First-principles data

C in place of Si close to the boundary between the SiO2 film and the 4H-SiC(1-100) substrate, 2.7 Å into the amorphous SiO2 from interface 1, at a site bonded to 4 O | HISS (remark: one site in one model; shallow levels aren't counted) | stable charge state across the 4H-SiC band gap 0.00 e